DFT results

Task: estimate the HSE06@PBE result for Be3CS in P3m1 (-3.6% biaxial strain in the (0001) plane, other dimensions held).
Answer: calculated band gap 2.0 eV

Q: What does GGA-PBE give for LiAlS$_{2}$ (lithium aluminum disulfide) in P3m1?
A: The formation energy is -0.9 eV per atom.